When C on Si's site next to Ga on Si's site in alpha-quartz SiO2 in P3221 (charge 0, C1 symmetry, local vibrational mode: the highest of 2, mainly a stretch of O-C) is calculated with PBEsol at r2SCAN's lattice (remark: its lab check passed, but had no case like this), the harmonic frequency is 1611 cm-1. When L21 Ni2VAl is calculated with r2SCAN with spin–orbit coupling (remark: not checked against measurements; the lattice has imaginary phonons at 295 K in one or more functionals), the ρ₀λ figure of merit in the constant-mean-free-path approximation is 11.1 ×10⁻¹⁶ Ω m². We ran r2SCAN+rVV10 on a C atom (in C6H20N3Sn, which has no bond to the surface; bonded to 3 H and N; one of 6 alike) of reacted Sn(NMe2)4 (split into C6H20N3Sn (with H2 from the slab, with no bond to the surface) and C2H7N (with H from the slab, with no bond to the surface)) on TiN(111), with a full layer of O in the places of the next N, and H on one O in three (coverage 1.08 per nm²) (remark: an idealized termination; other products may be lower) and found that its shortest C–H bond length is 1.09 angstrom, its C-H bond length (max) is 1.10 angstrom, its internuclear distance of the carbon-nitrogen bond is 1.47 angstrom and its vertical offset Δz from the highest non-H atom of the pre-adsorption surface is 2.7 angstrom. We ran transition-state theory on PBE0-D3(BJ) on the gas-phase reaction W(NEt2)6 → WH(NEt2)5 + EtN=CHMe (remark: not checked against measurements) and found that its log10 of the high-pressure-limit unimolecular rate constant k∞ in s⁻¹ at 200 °C is -12.0, its log10 of the high-pressure-limit unimolecular rate constant k∞ in s⁻¹ at 300 °C is -7.5 and its log10 of the high-pressure-limit unimolecular rate constant k∞ in s⁻¹ at 400 °C is -4.4. When the reaction O-H* + MoCl5 → O-MoCl4* + HCl at a full inhibitor layer of butanethiol (bound by BuSH + OH* → C4H9S* + H2O; 2.7 per nm²) on amorphous TiO2 with 4.1 OH/nm² (1.46 nm² cell) is calculated with optB88-vdW//r2SCAN+rVV10 (remark: not checked against measurements; one patch of a glass that a learned potential made; other bonds change too), the reaction energy from the separated reactants to the separated products is 0.02 eV. When the point defect Sr(Hf) in HfO2 in Pca21 is calculated with hybrid DFT (HSE06), the full width at half maximum of the emission band at room temperature for electron capture at charge -1 is 0.82 eV. We ran transition-state theory on r2SCAN+rVV10 on the reaction N-H* + Ru(EtCp)2 → N-Ru(EtCp)* + EtCpH (Ru(EtCp)2 = bis(ethylcyclopentadienyl)ruthenium) at a full inhibitor layer of CF3COOH (bound by CF3COOH + NH2* → C2O2F3* + NH3; 3.4 per nm²), less one molecule per cell, on a-Si3N4 with 4.3 NH2/nm² and 4.3 NH/nm² (1.16 nm² cell, gas at 10 Pa) (remark: not checked against measurements; its edge-sharing tetrahedra may be unusually reactive; one patch of a glass that a learned potential made; the slab has a lower form; with estimated vibrations) and found that its log10(net TOF / s⁻¹) at 150 °C, without competing reactions is -25.9, its log10(net TOF / s⁻¹) at 250 °C, without competing reactions is -21.2 and its log10(net TOF / s⁻¹) at 350 °C, without competing reactions is -18.0. We ran harmonic transition-state theory on RPBE//rev-vdW-DF2 on the elementary step NHNH* → 2NH* on the Rh(111) surface and found that its decadic logarithm of the forward rate coefficient in s⁻¹ at 200 °C is 4.0, its decadic logarithm of the forward rate coefficient in s⁻¹ at 300 °C is 5.6, its decadic logarithm of the forward rate coefficient in s⁻¹ at 400 °C is 6.7, its base-10 logarithm of the per-site reverse rate constant in s⁻¹ at 300 °C and unit coverages is -8.6 and its common logarithm of the reaction probability per molecule striking the surface from the gas at 300 °C is -2.5. When PdPb2 in I4/mcm (r2SCAN structure) is calculated with DFT (r2SCAN), the (ρ₀λ)_a, constant mean free path is 11.7 ×10⁻¹⁶ Ω m², the ρλ along the c axis at constant λ is 13.5 ×10⁻¹⁶ Ω m² and the product of bulk resistivity and electron mean free path ρ_0λ (constant λ, conductivity averaged over directions) is 12.2 ×10⁻¹⁶ Ω m². When a vacancy of Si in diamond cubic Si in Fd-3m (net spin 1 μB at charge -1 and 0 μB at charge -2) is calculated with hybrid DFT (HSE06) (remark: the spin is unsure; such energies were too low in their lab check), the vertical photoionization energy for electron emission from charge state -2 is 0.42 eV and the vertical PL energy, valence band hole captured by the defect at q = -2 is 0.72 eV. We ran r2SCAN+rVV10//rev-vdW-DF2 on the reaction (CH3)3CNH2* → (CH3)3CNH* + H* on Si-terminated tetragonal MoSi2(112) (remark: the same calculation in rev-vdW-DF2 missed its lab check) and found that its barrier height from the adsorbed reactant to the transition state is 1.10 eV and its transition-state energy relative to the gas-phase reactant is -0.41 eV. We ran DFT (r2SCAN) on a Ga atom (bonded to 4 O at 1.83 to 1.87 Å) in InGaZnO4 (amorphous, quench rate = 270 K/ps) (defect-free, quenched sample 5) (remark: such values missed their lab check; a learned potential made the glass) and found that its ⁷¹Ga quadrupolar coupling constant C_Q is -12.6 MHz and its electric field gradient asymmetry parameter is 0.81. When the gas-phase dissociation Rh(N2)⁺ → Rh⁺ + N2 is calculated with ωB97M-V//ωB97X-D3(BJ) (remark: not checked against measurements; an atom's spin-orbit lowering may be too small), the dissociation energy at 0 K is 0.87 eV. We ran DFT (r2SCAN) on an O atom (neighbours Zn at 1.99 Å (which has 5 O), In at 2.01 Å (4 O), In at 2.07 Å (5 O); 2.66 Å from the defect) at an O vacancy holding one H (charge +1; as H on metal; the missing O was bonded to 2 In and 1 Ga; nearest metals Ga at 1.6 Å, In at 2.1 Å, In at 2.9 Å, In at 3.1 Å and Ga at 3.2 Å) in amorphous mixed oxide of indium, gallium and zinc in the atomic proportions 4:2:3 (remark: not checked against measurements; a learned potential made the glass; without the cell's charged background, about 0.2 eV higher per unit of positive charge; with the core hole its sign may differ) and found that its O 1s binding energy shift in the initial-state approximation, relative to the O mean in the pristine film is -0.35 eV and its O 1s binding energy shift in the initial-state approximation, relative to the same atom without the defect is -0.58 eV. We ran r2SCAN on HSE06 geometries on a nearest-neighbor V(Si)–F(O) pair in sinoite (Si2N2O) (charge -2, spin 1/2, about C1 symmetry, nucleus: N with 3 Si at 1.72 to 1.76 Å, 2.63 Å from the atom with the most spin) (remark: in a test radical the isotropic part was over 25% off the all-electron value) and found that its ¹⁴N isotropic hyperfine coupling constant is 9.72 MHz and its axial part b of the ¹⁴N hyperfine interaction (A∥ = a_iso + 2b) is 2.99 MHz. We ran optB88-vdW//rev-vdW-DF2 on the reaction Mo(acac)* → Mo(CH3C(O)CC(CH3)O)* + H* on Mo(110) (acac: acetylacetonate) (remark: the same calculation in rev-vdW-DF2 missed its lab check) and found that its barrier height from the adsorbed reactant to the transition state is 0.59 eV. We ran rev-vdW-DF2//r2SCAN+rVV10 on the reaction [C4H9O]* + Ru(tmm)(CO)3 → [C4H9O]Ru(tmm)(CO)2* + CO (Ru(tmm)(CO)3 = tricarbonyl(trimethylenemethane)ruthenium) at a full inhibitor layer of butanal (bound by butanal + H* → C4H9O*; 3.0 per nm²), less one molecule per cell, on hydroxylated monoclinic ZrO2(-111), with 4.5 bridging OH per nm² (1.33 nm² cell) (remark: not checked against measurements; the separated products may be too high) and found that its reaction energy from the separated reactants to the separated products is 1.30 eV. We ran optB88-vdW//r2SCAN+rVV10 on the reaction Ru(tmm)(CO)3 → C7H5O3Ru* + H* (by C-H scission; Ru(tmm)(CO)3 = tricarbonyl(trimethylenemethane)ruthenium) at a full inhibitor layer of acetylacetone (enol) (bound by Hacac → C5H7O2* + ½ H2; 2.4 per nm²) on Pt(111) (clean surface) (1.67 nm² cell) (remark: not checked against measurements) and found that its ΔE‡ relative to the separated reactants is 2.18 eV, its transition-state energy relative to the adsorbed state is 2.98 eV, its change in transition-state energy due to the inhibitor (inhibited − uninhibited, most favorable site on each) is 4.39 eV and its ΔE, separated reactants → adsorbed products is 1.25 eV. We ran PBEsol ΔSCF on r2SCAN+rVV10 geometries on an O atom (bonded to C, and to 2 W of the surface) of intact adsorbed MeCHO on bare W(110) (coverage 0.88 per nm²) (remark: not checked against measurements) and found that its core-level O 1s binding-energy shift (relative to O bonded to C in gaseous MeCHO, after adding the adsorbate-free surface's work function) is -1.96 eV. We ran RPBE on rescaled r2SCAN geometries on a freestanding nanowire (growth direction [111], diameter 0.59 nm) of CoSi in P213 (20 atoms per repeat, as Co10Si10) (remark: a lower magnetic state may have been missed) and found that its g(E_F), electronic density of states per atom at the Fermi level is 1.12 states/(eV atom). When a 6-atom Rh cluster on Cu(111) (lowest form found, unreacted with the surface) is calculated with DFT (PBEsol) (remark: the same calculation in r2SCAN+rVV10 missed its lab check), the per-atom dissociation energy of the supported cluster into isolated adatoms is 1.21 eV, the E_form per atom (vs. bulk metal) is 1.28 eV, the average binding energy per atom of the supported cluster, free-atom reference (positive = bound) is 5.40 eV, the E_frag (4 + 2 atoms, fragments adsorbed) is 2.17 eV and the E_frag (3 + 3 atoms, fragments adsorbed) is 2.32 eV. When O_i in a-In-Ga-Zn-O (In:Ga:Zn = 5:1:6) (at a site where it rests at charge 0 as a peroxide ion, with O bonded to Zn at 2.00 Å, In at 2.18 Å, and O bonded to Zn at 2.05 Å, In at 2.20 Å, In at 2.34 Å) is calculated with hybrid DFT (HSE06) (remark: a learned potential made the glass; not checked against measurements, and a related check on crystals missed; one site in one model; includes a lasting rearrangement of the glass), the E(0/-2) - E_VBM is 1.32 eV. When the rutile phase of TiO2 ((001) film strained 50% of the way to the lattice of MoO2, space group I-4, the ideal rutile cell's axes a ≤ b) is calculated with PBEsol on r2SCAN+rVV10 geometries (remark: this method missed its lab check), the ion-clamped dielectric constant in the a direction is 6.62, the high-frequency relative permittivity ε_∞ in the b direction is 6.62 and the c-axis electronic dielectric constant is 8.51. We ran ωB97M-V//ωB97X-D3(BJ) on gaseous Zr(OtBu)2 (name: bis(tert-butoxo)zirconium) (remark: not checked against measurements) and found that its vertical detachment energy (VDE) of the anion is 0.87 eV.